crystal & space group & method & remark & calculated band gap [eV] & observed \\
\hline
CaBi6V4O20 & P-1 & GW (G0W0@r²SCAN) & - & 4.5 & - \\
TaCsTeO6 & P312 & DFT (r2SCAN) & - & 2.8 & - \\
C12H11ClN4O2 & P-1 & hybrid DFT (HSE06) & - & 3.7 & - \\
CeK2Si6O15 & C2/c & hybrid DFT (HSE06) & - & 4.3 & - \\
BiLuCl6 & C2 & hybrid DFT (HSE06) & - & 5.0 & - \\
Zr2Au2In & P4/mbm & DFT (r2SCAN) & - & 0.0 & - \\
Pa4ErO10 & I4/m & DFT (r2SCAN) & 4f levels left out & 0.0 & - \\
SrLaAuTe2S & Cmcm & hybrid DFT (HSE06) & - & 1.4 & - \\
HgAg2O4 & I41/a & hybrid DFT (HSE06) & - & 1.9 & - \\
PaRa2F11 & Ibam & DFT (r2SCAN) & - & 2.6 & - \\
PbCa3Te4 & Cmmm & hybrid DFT (HSE06) & - & 2.7 & - \\
Ra2YO3Cl & P4/nmm & hybrid DFT (HSE06) & - & 4.8 & - \\
SeS2 & C2 & hybrid DFT (HSE06) & - & 2.2 & - \\
SnZnCo & Cmcm & DFT (r2SCAN) & - & 0.0 & - \\
V4InSe8 & F-43m & hybrid DFT (HSE06) & - & 0.9 & - \\
YH3 & Fm-3m & DFT (r2SCAN) & - & 0.0 & YH3 (hexagonal, P-3c1): band gap 2.6 eV \\